Calculated properties

AgAuCu₄Ga₂Te₈ (space group Imm2) | r2SCAN+SOC | density of states within about 0.4 eV of the Fermi energy: 0.446 states/eV per atom
Ba₃SrMg₄ (space group P4/mmm), neutral barium-on-magnesium antisite (Ba_Mg) (14-fold site), simulation box of 32 atoms | SCAN+rVV10 | density of states within about 0.4 eV of the Fermi energy: 0.959 states/eV per atom
MoSi2-type Au₂Al (space group I4/mmm) | MGGAC | density of states within about 0.4 eV of the Fermi energy: 0.232 states/eV per atom
Y₅Ir₃ (space group Cc), neutral iridium-on-yttrium antisite (Ir_Y) (5-fold site), simulation box of 32 atoms | DFT (r2SCAN) | density of states within about 0.4 eV of the Fermi energy: 0.571 states/eV per atom
Ni6CuAgAl4 (space group I4/mmm) | TM | density of states within about 0.4 eV of the Fermi energy: 0.488 states/eV per atom | Ni₃CuAl₂–Ni₃AgAl₂ mixing energy (P4/mmm endmembers as reference): 21.19 meV per atom
Mg₄IrZn (space group I4/m), rhodium replacing iridium (Rh_Ir), 1 out of 10 | r2SCAN+rVV10 | density of states within about 0.4 eV of the Fermi energy: 0.404 states/eV per atom
BaPd4SnP2 (space group P4/mmm), neutral P vacancy, 32-atom cell | hybrid DFT (HSE06) | density of states within about 0.4 eV of the Fermi energy: 0.427 states/eV per atom
Zr₅NbC₆ (space group C2/m) | DFT (r2SCAN) | density of states within about 0.4 eV of the Fermi energy: 0.182 states/eV per atom
RhPd₈ (space group I4/mmm), neutral rhodium-on-palladium antisite (Rh_Pd) (next to 10 Pd and 2 Rh), simulation box of 27 atoms | r2SCAN+SOC | density of states within about 0.4 eV of the Fermi energy: 1.723 states/eV per atom
BaPtPd₂ (space group C2/m), neutral nitrogen at an interstitial site (Nᵢ), simulation box of 36 atoms | hybrid DFT (HSE06) | density of states within about 0.4 eV of the Fermi energy: 0.401 states/eV per atom
La₂Ni₄GaSi₃ (space group P4̄m2), neutral gallium-on-silicon antisite (Ga_Si) (4-fold site), simulation box of 30 atoms | HSE12s | density of states within about 0.4 eV of the Fermi energy: 0.546 states/eV per atom
Ta₁₀CuPd (space group P1̄) | DFT (r2SCAN) | density of states within about 0.4 eV of the Fermi energy: 0.778 states/eV per atom | Ta₅Cu–Ta₅Pd mixing energy (C2/m endmembers as reference): 5.915 meV per atom
AgCu₂Al₄ (space group R3̄m) | hybrid DFT (HSE06) | density of states within about 0.4 eV of the Fermi energy: 0.238 states/eV per atom
Pt₃Au₁₂Ag (space group P4/mmm), zinc replacing gold (Zn_Au) (site 4 of 5), 1 out of 24 | r2SCAN+D3(BJ)-ATM | density of states within about 0.4 eV of the Fermi energy: 0.303 states/eV per atom
Pd₃Se₂ (space group R3), sulfur replacing selenium (S_Se), 1 out of 14 | r2SCAN+SOC | density of states within about 0.4 eV of the Fermi energy: 0.382 states/eV per atom
RuPt4NiGe4 (space group Amm2), neutral C interstitial, 30-atom cell | DFT (PBEsol) | density of states within about 0.4 eV of the Fermi energy: 0.452 states/eV per atom
La₂AgAl₇ (space group P4̄m2), tin replacing aluminum (Sn_Al) (site 2 of 5), 1 out of 28 | MGGAC | density of states within about 0.4 eV of the Fermi energy: 0.333 states/eV per atom
CaYPd₆ (space group P4/mmm), neutral yttrium vacancy (V_Y), simulation box of 32 atoms | r2SCAN+SOC | density of states within about 0.4 eV of the Fermi energy: 0.737 states/eV per atom
T′-phase La₂CuO₄, carbon replacing oxygen (C_O) (6-fold site), 1 out of 20 | hybrid DFT (HSE06) (remark: doubtful: this method may have relaxed the cell to another structure than the given one) | density of states within about 0.4 eV of the Fermi energy: 0.125 states/eV per atom
TaCr3S8 (space group R-3m), neutral Cr interstitial, 24-atom cell | AM05 | density of states within about 0.4 eV of the Fermi energy: 0.425 states/eV per atom | spin polarisation near the Fermi level: 63.35 % | total magnetic moment per cell: 19.38 Bohr magnetons | max. atomic spin moment ms: 2.987 Bohr magnetons
hcp Co (space group P6₃/mmc), substitutional arsenic impurity (As_Co), 1 out of 36 | SOGGA | density of states within about 0.4 eV of the Fermi energy: 0.999 states/eV per atom | spin polarisation near the Fermi level: -51.73 % | max. atomic spin moment ms: 1.652 Bohr magnetons
Pt₂CuAl (space group P4/mmm), silicon replacing aluminum (Si_Al), 1 out of 8 | vdW-DF2 | density of states within about 0.4 eV of the Fermi energy: 0.215 states/eV per atom
Au₂Ag (space group I4/mmm), neutral boron at an interstitial site (Bᵢ), simulation box of 27 atoms | DFT (r2SCAN) | density of states within about 0.4 eV of the Fermi energy: 0.287 states/eV per atom
SrAg6Sn2 (space group P4/mmm), Pb substituting for Ag (14-fold site), 1 in 24 | r2SCAN+SOC | density of states within about 0.4 eV of the Fermi energy: 0.283 states/eV per atom
CaRuFeP₂ (space group I4̄m2) | DFT (r2SCAN) | density of states within about 0.4 eV of the Fermi energy: 0.384 states/eV per atom
Pt₅S₄Se₃Te₃ (space group P3m1), neutral tellurium-on-selenium antisite (Te_Se) (site 1 of 3), simulation box of 45 atoms | HSEsol | density of states within about 0.4 eV of the Fermi energy: 0.161 states/eV per atom
VMo₃N₄ (space group P6̄m2), neutral nitrogen vacancy (Vac_N) (next to 3 Mo and 3 V), simulation box of 32 atoms | r2SCAN-L | density of states within about 0.4 eV of the Fermi energy: 0.434 states/eV per atom
rock-salt TaC | MS-B86bl | density of states within about 0.4 eV of the Fermi energy: 0.304 states/eV per atom
Y₇Rh₃ (space group P6₃mc), lutetium replacing yttrium (Lu_Y) (site 1 of 3), 1 out of 28 | DFT (r2SCAN) | density of states within about 0.4 eV of the Fermi energy: 1.011 states/eV per atom
Sr₃Pt₄Zn₄ (space group I4̄3m), barium replacing strontium (Ba_Sr), doped with 8.33% barium | hybrid DFT (HSE06) | density of states within about 0.4 eV of the Fermi energy: 0.308 states/eV per atom
MgPd₂Ga (space group P4/mmm), neutral gallium-on-magnesium antisite (Ga_Mg), simulation box of 32 atoms | vdW-DF-C09 | density of states within about 0.4 eV of the Fermi energy: 0.398 states/eV per atom
L12 TiPt3 (space group Pm-3m) | OFR2 | density of states within about 0.4 eV of the Fermi energy: 0.713 states/eV per atom